Computed values

Within r²SCAN, the antiphase boundary on (110) in AlAs (F-43m) (after sliding sideways from the ideal structure, under 2% tensile biaxial strain in the plane) is found to have an excess volume per unit fault area, ΔV/A of 0.092 Å.

the γ-surface point at 50% of the 1/3[1-100] slip vector on (0001) in a disordered hcp Ru0.917Ta0.083 alloy (unsegregated) was studied in r²SCAN (remark: rough), where its out-of-plane expansion at the fault equals 0.10 Å.

Within r²SCAN, the intrinsic-type stacking fault on the (111) plane of SiC (F-43m) (at a hole carrier density nh of 10×10^20 cm^-3) is found to have an excess volume per unit fault area, ΔV/A of 0.018 Å.

Within r²SCAN, the (110) APB in ZnS (F-43m) (laterally shifted from the ideal geometry, 3% out-of-plane tension, constant-stress work term included) is found to have an excess volume per unit fault area, ΔV/A of 0.168 Å.

Within r²SCAN, an intrinsic (111) stacking fault in compositionally disordered zinc-blende Ga0.25Al0.75Sb (unsegregated) is found to have an out-of-plane expansion at the fault of 0.033 Å.

Within r²SCAN, a body-centered cubic Mo0.917Ti0.083 random alloy midway through 1/2[1-11] slip on the (110) plane (unsegregated) (remark: rough) is found to have an out-of-plane expansion at the fault of 0.17 Å.

The (111) SISF in TiAl (P4/mmm) (1/6[11-2] shift, compressed by 3% perpendicular to the fault, work against the constant load included) was studied in r²SCAN (remark: rough), where its excess volume per unit fault area, ΔV/A equals -0.04 Å.

The (111) coherent twin boundary in GaN (F-43m) (rotation twin) was studied in r²SCAN, where its excess volume per unit fault area, ΔV/A equals -0.005 Å and its −eΔφ across the fault, going toward the cation face (φ = electrostatic potential) equals 0.088 eV.

The IDB* configuration of the (10-10) inversion domain boundary in ZnO (P63mc) (2% biaxial compressive strain in the plane) was studied in r²SCAN, where its excess volume per unit fault area, ΔV/A equals 0.064 Å.

Within r²SCAN, the coherent twin boundary on (111) in Cu3Au (Pm-3m) (under 3% tensile strain along the plane's normal, counting the work against that constant stress) (remark: rough) is found to have an excess volume per unit fault area, ΔV/A of 0.02 Å.

random fcc Au0.75Pt0.25 alloy with an intrinsic stacking fault on (111) (unsegregated) was studied in r²SCAN (remark: rough), where its out-of-plane expansion at the fault equals 0.07 Å.

Within r²SCAN, an intrinsic (111) stacking fault in compositionally disordered zinc-blende ZnSe0.75Te0.25 (unsegregated) is found to have an out-of-plane expansion at the fault of 0.025 Å.